Computed values

Crystal	Theory	Remark	Energy of the defect at the boundary minus that of the same defect in bulk RhAl [eV]
boundary diffusion of the substitutional-Ru/Al-site-vacancy pair along the Σ3 (112) symmetric tilt boundary with [1-10] tilt axis in CsCl-type RhAl	GGA-PBEsol	not checked against measurements; the defect's lowest form includes an antisite, and might come apart; not relaxed in its magnetic state	-1.06